Computed values

Within GGA-PBEsol, NiRh6Co in I4/mmm, #139 is found to have a density ρ of 11.88 g/cm3, an average distance from each atom to its closest neighbor of 2.624 angstrom, an a-axis lattice constant of 7.435 angstrom, a unit cell dimension c of 7.437 angstrom and a ⟨d⟩ from the Ni site to its 12 NNs of 2.631 angstrom.
AgFe8 in I4/mmm, #139 (spin-restricted) was studied in r2SCAN meta-GGA, where its density ρ equals 9.499 g/cm3 and its average distance from each atom to its closest neighbor equals 2.304 angstrom.
quaternary Heusler CoFeCrGe ((001) biaxial strain, ε = +1.6%) was studied in GGA-PBEsol, where its density ρ equals 8.828 g/cm3, its average distance from each atom to its closest neighbor equals 2.446 angstrom, its smallest first-neighbour distance of cobalt equals 2.446 angstrom, its longest center-to-vertex distance in the Co coordination polyhedron equals 2.446 angstrom and its strain perpendicular to the (001) plane equals -2.573 %.
Within GGA-PBEsol, Pt2MnSb in Fm-3m, #225 is found to have a density ρ of 14.27 g/cm3, an average distance from each atom to its closest neighbor of 2.777 angstrom, an a-axis lattice constant of 6.413 angstrom and a ⟨d⟩ from the Pt site to its 8 NNs of 2.777 angstrom.
AuYOS in Cmme, #67 was studied in GGA-PBEsol, where its density ρ equals 8.116 g/cm3, its average distance from each atom to its closest neighbor equals 2.309 angstrom, its a-axis lattice constant equals 5.532 angstrom, its lattice constant b equals 5.542 angstrom, its unit cell dimension c equals 8.915 angstrom and its ⟨d⟩ from the Y site to its 4 NNs equals 2.240 angstrom.
HgZn2MgS4 in I-4, #82 was studied in HSE06 hybrid DFT, where its density ρ equals 4.569 g/cm3, its average distance from each atom to its closest neighbor equals 2.391 angstrom, its a-axis lattice constant equals 5.628 angstrom, its unit cell dimension c equals 11.10 angstrom and its ⟨d⟩ from the S site to its 4 NNs equals 2.429 angstrom.
Within r2SCAN meta-GGA, Rh6Mo7 in R-3m, #166 is found to have a density ρ of 10.95 g/cm3, an average distance from each atom to its closest neighbor of 2.554 angstrom, an a-axis lattice constant of 5.057 angstrom, a unit cell dimension c of 26.49 angstrom and an average first-shell bond length around the Mo site of 2.887 angstrom.
Within GGA-PBEsol, Ga3Co4V in P4/mmm, #123 is found to have a density ρ of 8.930 g/cm3, an average distance from each atom to its closest neighbor of 2.456 angstrom, an a-axis lattice constant of 2.843 angstrom, a unit cell dimension c of 11.41 angstrom and a ⟨d⟩ from the V site to its 8 NNs of 2.439 angstrom.
Within r2SCAN meta-GGA, PdCsO6Br in P312, #149 is found to have a density ρ of 4.641 g/cm3, an average distance from each atom to its closest neighbor of 1.967 angstrom, an a-axis lattice constant of 5.017 angstrom, a unit cell dimension c of 6.817 angstrom and a ⟨d⟩ from the Br site to its 6 NNs of 1.815 angstrom.
Experiment gives VI3 (rhombohedral, R-3) a density of 5.21 g/cm³. Within r²SCAN+D3(BJ), vanadium triiodide in C2/m, #12 is found to have a density ρ of 5.053 g/cm3, an average distance from each atom to its closest neighbor of 2.745 angstrom, an a-axis lattice constant of 6.996 angstrom, a lattice constant b of 12.02 angstrom, a unit cell dimension c of 7.094 angstrom and a lattice angle β of the conventional cell of 108.0 deg.
Ti3S2Te4 in P3m1, #156 was studied in r²SCAN+D3(BJ), where its density ρ equals 5.397 g/cm3, its average distance from each atom to its closest neighbor equals 2.608 angstrom, its a-axis lattice constant equals 3.637 angstrom and its average first-shell bond length around the Ti site equals 2.579 angstrom.
Hf2S2TeSe in Pmc21 was studied in r²SCAN+D3(BJ), where its density ρ equals 6.760 g/cm3, its average distance from each atom to its closest neighbor equals 2.606 angstrom, its a-axis lattice constant equals 3.739 angstrom, its lattice constant b equals 6.443 angstrom, its unit cell dimension c equals 12.80 angstrom and its ⟨d⟩ from the Hf site to its 6 NNs equals 2.654 angstrom.
Within r2SCAN meta-GGA, Ti5Te8 in C2/m is found to have a density ρ of 6.174 g/cm3, an average distance from each atom to its closest neighbor of 2.748 angstrom, an a-axis lattice constant of 12.81 angstrom, a lattice constant b of 7.837 angstrom, a unit cell dimension c of 9.273 angstrom and a lattice angle β of the conventional cell of 133.3 deg.
Within GGA-PBEsol, MgLi2SiS4 in I-42m is found to have a density ρ of 2.048 g/cm3, an average distance from each atom to its closest neighbor of 2.242 angstrom, an a-axis lattice constant of 5.373 angstrom, a unit cell dimension c of 10.92 angstrom and a ⟨d⟩ from the Li site to its 4 NNs of 2.388 angstrom.
Sc4SeTe5 in Imm2, #44 was studied in GGA-PBEsol, where its density ρ equals 5.622 g/cm3, its average distance from each atom to its closest neighbor equals 2.830 angstrom, its a-axis lattice constant equals 3.885 angstrom, its lattice constant b equals 5.431 angstrom, its unit cell dimension c equals 25.11 angstrom and its ⟨d⟩ from the Sc site to its 6 NNs equals 2.906 angstrom.
Pd2Co5Mn3 in P3m1, #156 was studied in r2SCAN meta-GGA, where its density ρ equals 8.650 g/cm3, its average distance from each atom to its closest neighbor equals 2.534 angstrom, its a-axis lattice constant equals 2.698 angstrom, its unit cell dimension c equals 20.47 angstrom and its ⟨d⟩ from the Mn site to its 12 NNs equals 2.652 angstrom.